DFT results

CdZn2Te3 in Imm2
functional: r2SCAN+rVV10
G-modulus: 20 GPa
Young's modulus (Y): 54 GPa